Simulation summary

aqueous conversion of [ZrCl(OH)4(H2O)]⁻ (distorted octahedral, singlet) to [ZrCl(OH)4]⁻ (trigonal bipyramidal, singlet), H₂O(l) used to balance the equation by LC-ωPBE-D3(BJ)/SMD//B3LYP-D4 with no outer waters (remark: not checked against measurements) -> change in standard Gibbs free energy at 25 °C -1.5 kJ mol⁻¹
aqueous conversion of [TiO(C2H5NO2)(H2O)4]²⁺ (distorted octahedral, singlet, ligand bound by 1 carboxyl O, protonated at amine N) to [Ti(C2H6NO2)(OH)3(H2O)2]²⁺ (octahedral, singlet, ligand bound by 1 carboxyl O, protonated at amine N and carboxyl O), balanced by liquid water; ligand, in any protonation state: glycinate by r2SCAN-D4/SMD//B3LYP-D4 with no outer waters (remark: not checked against measurements) -> change in standard Gibbs free energy at 25 °C -13.7 kJ mol⁻¹
the aqueous conversion of [Al(C4H4O4)(H2O)5]⁺ (octahedral, singlet, ligand bound by 1 carboxyl O) to [Al(C4H4O4)(H2O)4]⁺ (octahedral, singlet, ligand bound by 2 carboxyl O), balanced by liquid water; ligand, in any protonation state: succinate by LC-ωPBE-D3(BJ)/SMD//B3LYP-D4 with no outer waters (remark: not checked against measurements) -> change in standard Gibbs free energy at 25 °C 2.5 kJ mol⁻¹
aqueous conversion of [Hf(C5H7O2)(OH)(H2O)4]²⁺ (pentagonal bipyramidal, singlet, ligand bound by 2 carbonyl O) to [Hf(C5H7O2)(OH)(H2O)5]²⁺ (dodecahedral, singlet, ligand bound by 2 carbonyl O), balanced by liquid water; ligand, in any protonation state: acetylacetonate by r2SCAN-D4/SMD//B3LYP-D4 with no outer waters (remark: not checked against measurements) -> change in standard Gibbs free energy at 25 °C 11.6 kJ mol⁻¹
the aqueous conversion of [Ce(C2HO4)(H2O)7]²⁺ (capped square antiprismatic, doublet, ligand bound by 2 carboxyl O, protonated at carboxyl O) to [Ce(C2HO4)(H2O)8]²⁺ (tricapped trigonal prismatic, doublet, ligand bound by 1 carboxyl O, protonated at carboxyl O), balanced by liquid water; ligand, in any protonation state: oxalate by PBE0-D3(BJ)/SMD//B3LYP-D4 with no outer waters (remark: not checked against measurements) -> change in standard Gibbs free energy at 25 °C 10.0 kJ mol⁻¹
aqueous conversion of [Co(C2H6O7P2)(H2O)4]⁺ (octahedral, singlet, ligand bound by 2 phosphoryl O, protonated at alcohol O and phosphoryl O ×2) to [Co(C2H6O7P2)(H2O)5]⁺ (octahedral, singlet, ligand bound by 1 phosphoryl O, protonated at alcohol O and phosphoryl O ×2), balanced by liquid water; ligand, in any protonation state: 1-hydroxyethane-1,1-diphosphonate by LC-ωPBE-D3(BJ)/SMD//B3LYP-D4 with no outer waters (remark: not checked against measurements) -> change in standard Gibbs free energy at 25 °C 32.0 kJ mol⁻¹
aqueous conversion of [W(OH)4(H2O)2] (distorted octahedral, triplet) to [W(OH)4(H2O)] (trigonal bipyramidal, triplet), H₂O(l) used to balance the equation by LC-ωPBE-D3(BJ)/SMD//B3LYP-D4 with no outer waters (remark: not checked against measurements) -> change in standard Gibbs free energy at 25 °C 5.4 kJ mol⁻¹
aqueous conversion of [Cd(C3H4N2)(H2O)5]²⁺ (octahedral, singlet, ligand bound by 1 ring N, protonated at ring N) to [Cd(C3H4N2)(H2O)6]²⁺ (pentagonal bipyramidal, singlet, ligand bound by 1 ring N, protonated at ring N), balanced by liquid water; ligand, in any protonation state: pyrazole by PBE0-D3(BJ)/SMD//B3LYP-D4 with no outer waters (remark: not checked against measurements) -> change in standard Gibbs free energy at 25 °C 11.5 kJ mol⁻¹
aqueous conversion of [Zr(HPO4)(OH)3(H2O)2]⁻ (distorted octahedral, singlet, ligand bound by 1 phosphoryl O, protonated at phosphoryl O) to [Zr(HPO4)(OH)3(H2O)]⁻ (octahedral, singlet, ligand bound by 2 phosphoryl O, protonated at phosphoryl O), balanced by liquid water; ligand, in any protonation state: phosphate by ωB97M-V/SMD//B3LYP-D4 with no outer waters (remark: not checked against measurements) -> change in standard Gibbs free energy at 25 °C 0.0 kJ mol⁻¹
the aqueous conversion of [MgF(OH)(H2O)4] (octahedral, singlet) to [MgF(OH)(H2O)3] (trigonal bipyramidal, singlet), balanced by liquid water by ωB97M-V/SMD//B3LYP-D4 with 12 explicit outer waters and a learned potential's vibrations (remark: not checked against measurements; unsure by about 10 kJ/mol) -> change in standard Gibbs free energy at 25 °C 19.0 kJ mol⁻¹
aqueous conversion of [GeF3(OH)2]⁻ (trigonal bipyramidal, singlet) to [GeF3(OH)2(H2O)]⁻ (octahedral, singlet), H₂O(l) used to balance the equation by LC-ωPBE-D3(BJ)/SMD//B3LYP-D4 with no outer waters (remark: not checked against measurements) -> change in standard Gibbs free energy at 25 °C 30.9 kJ mol⁻¹
the aqueous conversion of [Zn(NH2OH)2(H2O)4]²⁺ (octahedral, singlet, ligand bound by 1 O on N and 1 amine N, protonated at O on N and amine N) to [Zn(NH2OH)2(H2O)4]²⁺ (octahedral, singlet, ligand bound by 1 O on NH and 1 amine N, protonated at O on N and coordinated O on N), ligand, in any protonation state: hydroxylamine by PBE0-D3(BJ)/SMD//B3LYP-D4 with no outer waters (remark: not checked against measurements; a structure keeps a stray imaginary mode) -> change in standard Gibbs free energy at 25 °C 23.8 kJ mol⁻¹
aqueous conversion of [MoO2(C4H4O5)(H2O)2] (distorted octahedral, singlet, ligand bound by 1 alcohol O and 1 carboxyl O, protonated at carboxyl O) to [MoO2(C4H5O5)(OH)] (octahedral, singlet, ligand bound by 1 alcohol OH and 2 carboxyl O, protonated at carboxyl O and coordinated alcohol O), balanced by liquid water; ligand, in any protonation state: L-malate by r2SCAN-D4/SMD//B3LYP-D4 with no outer waters (remark: not checked against measurements) -> change in standard Gibbs free energy at 25 °C -1.0 kJ mol⁻¹
aqueous conversion of [Mn(HO2)2(H2O2)(OH)(H2O)2] (octahedral, quintet, ligand bound by 2 O and 1 OH, protonated at O ×3 and coordinated O) to [Mn(HO2)3(H2O)3] (octahedral, quintet, ligand bound by 3 O, protonated at O ×3), balanced by liquid water; ligand, in any protonation state: peroxide by r2SCAN-D4/SMD//B3LYP-D4 with no outer waters (remark: not checked against measurements) -> change in standard Gibbs free energy at 25 °C -9.6 kJ mol⁻¹
the aqueous conversion of [Ba(NH3)(H2O)8]²⁺ (capped square antiprismatic, singlet) to [Ba(NH3)(H2O)6]²⁺ (capped trigonal prismatic, singlet), balanced by liquid water by ωB97M-V/SMD//B3LYP-D4 with no outer waters (remark: not checked against measurements) -> change in standard Gibbs free energy at 25 °C -12.0 kJ mol⁻¹
aqueous conversion of [In(C7H5O3)(OH)(H2O)4]⁺ (octahedral, singlet, ligand bound by 1 carboxyl O, protonated at phenolic O) to [In(C7H4O3)(H2O)4]⁺ (octahedral, singlet, ligand bound by 1 carboxyl O and 1 phenolic O), balanced by liquid water; ligand, in any protonation state: salicylate by r2SCAN-D4/SMD//B3LYP-D4 with no outer waters (remark: not checked against measurements) -> change in standard Gibbs free energy at 25 °C 9.1 kJ mol⁻¹